compound, space group, case, theory, remark, result
AgIn3As2Te2, "P-4m2, #115", -, PET-OMat-S (machine-learned potential), -, lowest optical phonon at the zone centre (negative if imaginary) 31.90 cm⁻¹
Y4InZn, P4/mmm, on the lattice of Y4AuZn, r²SCAN, -, lowest optical phonon at the zone centre (negative if imaginary) 67.30 cm⁻¹
Ta4NbW, Amm2, -, r²SCAN, -, density of states within about 0.4 eV of the Fermi level 1.100 states/eV per atom; highest zone-centre vibration of the computed cell 202.7 cm⁻¹; energy of mixing from Nb5W and Ta5W in the Cmmm structure -2.262 meV/atom
Cu-Ni-Pt compound Cu2NiPt, "P4/mmm, #123", -, LDA, -, mean Fermi velocity 2.485 10⁵ m/s
Zr-Ti-Co-Sn compound ZrTi2Co6Sn3, "Immm, #71", -, r²SCAN, -, density of states within about 0.4 eV of the Fermi level 0.256 states/eV per atom; spin polarisation near the Fermi level 63.75 %; highest zone-centre vibration of the computed cell 260.3 cm⁻¹; largest spin moment on one atom 1.257 μB; energy of mixing from ZrCo2Sn and TiCo2Sn in the Fm-3m structure 9.868 meV/atom
Al6N3PAs2, "P31m, #157", -, r²SCAN, -, formation energy -0.70 eV/atom
La3SnO, Pm-3m, -0.8% biaxial strain in the (001) plane, SevenNet-0 (machine-learned potential), -, "energy relative to the unstrained cell 0.900 meV/atom; mean in-plane stress, positive in tension -0.697 GPa"
MgAg2SiSe4, "I-4, #82", -, r2SCAN+rVV10, -, formation energy -0.60 eV/atom
In4AlP3Sb2, "Imm2, #44", at 8 GPa, SevenNet-0 (machine-learned potential), -, volume 25.5 Å³/atom
ordered Zr0.25Ti0.75N, "Pmmm, #47", -, r²SCAN, -, volume 10.2 Å³/atom
Sn2GeSe6, "R-3, #148", -, r2SCAN+D3(BJ), -, calculated smallest direct gap 0.832 eV
Mg2NiN2 (magnesium nickel nitride), "C2/m, #12", -1.5% biaxial strain in the (001) plane, vdW-DF-cx, -, density of states within about 0.2 eV of the Fermi level 0.223 states/eV per atom
Ti4C2GeAl, P-6m2, -, GGA-PBEsol, -, volume 13.3 Å³/atom
tetragonal perovskite KNbO3, -, "-4.5% uniaxial strain along [001], other dimensions held", rSCAN, -, "energy relative to the unstrained cell 18.01 meV/atom; uniaxial stress, positive in tension -5.449 GPa"
Pd3Zn, P-6m2, on the lattice of Cu3Zn, HSE12s, -, density of states within about 0.2 eV of the Fermi level 0.456 states/eV per atom; mean Fermi velocity 6.635 10⁵ m/s
AuAlS2 (gold aluminum sulfide), "I-42d, #122", -, DSH, -, calculated smallest direct gap 2.315 eV
Cs3RbNi2O4 (cesium rubidium nickel oxide), "Amm2, #38", -, BEEF-vdW, -, net magnetic moment 0.40 μB/atom
ordered In0.5Ga0.5Bi, "P3m1, #156", -, GGA-PBEsol, -, shear modulus (Hill average) 14.91 GPa; Young's modulus (Hill average) 39.57 GPa; elastic constant C11 59.93 GPa; elastic constant C12 29.98 GPa; elastic constant C13 23.83 GPa; elastic constant C33 67.38 GPa
Li-Ag-Cu compound Li5AgCu4, "Cmmm, #65", "-2.25% uniaxial strain along [100], other dimensions held", HSE12, doubtful, energy relative to the unstrained cell 1.871 meV/atom
Na3SeO4H, P-43m, -, LDA, -, mean electron effective mass 0.89 m_e
Tl2LiAgThO4, "Cm, #8", -, r2SCAN+D4, -, formation energy -1.89 eV/atom
Li2S (lithium sulfide), "Pnma, #62", -1.5% biaxial strain in the (100) plane, r2SCAN+D3(BJ), -, "energy relative to the unstrained cell 2.348 meV/atom; mean in-plane stress, positive in tension -1.860 GPa"
K2NiF4-type Sr2TiO4, -, +3% shear strain between [100] and [001], GGA-PBEsol, -, calculated smallest direct gap 2.104 eV
CsBiSe2, R3m, -, GGA-PBEsol, -, volume 33.1 Å³/atom